Calculated properties

Sn on In's site next to Zn on In's site in bixbyite In2O3 in Ia-3 (charge +1, spin 1/2, on the In site with 6 O at a mean 2.19 Å and the In site with 6 O at a mean 2.19 Å, about C1 symmetry) was studied in PBEsol on HSE06 geometries (remark: a lower, rearranged state exists), where its net unpaired spin on all indium atoms combined equals -0.02 electrons, its net unpaired spin on all oxygen atoms combined equals 1.00 electrons, its net unpaired spin on all tin atoms combined equals 0.00 electrons and its net unpaired spin on all zinc atoms combined equals 0.02 electrons.